At the HSE06 hybrid DFT level, HgBr2·H2O [Cmc2_1] shows a calculated band gap of 3.27 eV.